Computed values

phonons alone in r2SCAN, at 300 K predicts that Ti3In2N in P4132 has a mean free path of electrons at 300 K in r2SCAN, with any correction for spin-orbit coupling of 3.5 nm and a phonon-limited resistivity at 300 K in r2SCAN, with any correction for spin-orbit coupling of 81.32 μΩ cm.
r2SCAN, of the electrons alone, at long wavelengths predicts that CaY2O4 in Fd-3m has a refractive index of 1.864 and a birefringence of 0.000.
Meep, on r2SCAN with the gap of HSE06 gives Sr2RhO3 in Immm a contrast of the mask's dense lines of 100 % and a mask's difference in best focus between two pitches of 14.7 nm.
r²SCAN gives Sr4Cd2N in I41/amd a largest atomic moment of 0.14 μB, a magnetisation of 0.00 T and a size of the spin polarisation at Fermi level of 0.00 %.
r²SCAN predicts that Fe5Al6 in Immm has a chroma C* of 6, a lightness L* of 76, a redness a* of 2, a yellowness b* of 6, a least plasma energy over polarisations of 1.48 eV and a ratio of the second-greatest to the greatest of the three principal plasma energies of 0.73.
r²SCAN gives Sc3Cu in Pnma a width of the hyperbolic range of photon energy of 0.00 eV, a chroma C* of 4, a lightness L* of 78, a redness a* of 0.00, a yellowness b* of 4 and a least plasma energy over polarisations of 1.13 eV.
r²SCAN gives NbGaSi in Cmcm a product of λ and the phonons' mean square energy of 153 meV² and a logarithmic mean energy of the phonons that couple in r2SCAN, with any correction for spin-orbit coupling of 24.6 meV.
r²SCAN predicts that Zr3PbO in Cmcm has a bulk modulus of 136 GPa.
HSE06 predicts that NaCaYWO6 in P21 has a computed least direct gap of 5.08 eV.
r²SCAN gives LaRuGe3 in I4mm a bulk modulus of 105 GPa.
r²SCAN predicts that Sc5ZrCo4 in P4/mmm has a volume of 17.9 Å³/atom.
r2SCAN+U predicts that AgCoPO4 in P-1 has a largest atomic moment of 2.61 μB, a magnetisation of 0.00 T and a lead of parallel spins over the best other order of -4 meV per magnetic atom.